Crystal, System, Method, Remark, Isotropic ²⁹Si hyperfine coupling a [MHz], Axial ²⁹Si hyperfine coupling b (A∥ = a + 2b) [MHz]
Si, "nickel–indium complex (Ni_i–In_Si), charge 0, spin 1/2, about Cs symmetry, nucleus: Si with 4 Si at 2.33 to 2.45 Å and 1 Ni at 2.37 Å, 2.37 Å from the atom with the most spin, mean of 2 alike", DD-PBE0 on HSE06 geometries, the isotropic part lacks core polarization, 10.0, 1.11
zinc-blende SiC, "substitutional gold impurity at the silicon site, 3C polytype, charge 0, spin 3/2, about Td symmetry, nucleus: Si with 4 C at 1.88 to 1.89 Å, 6.18 Å from the atom with the most spin, mean of 12 alike", PBEsol on HSE06 geometries, the isotropic part lacks core polarization, -0.53, -0.37